ordered Ge0.25Sn0.75O2 in C2/m
functional: rigid-ion Morse (force field)
bulk modulus: 229 GPa

BiLi2NbO6 in R-3
functional: MACE-MPA-0 (machine-learned potential)
bulk modulus: 119 GPa

MgTe3 in P-421m
functional: PBE
bulk modulus: 15 GPa

Al2Co2TiW in Pm
functional: PET-OMat-S (machine-learned potential)
bulk modulus: 167 GPa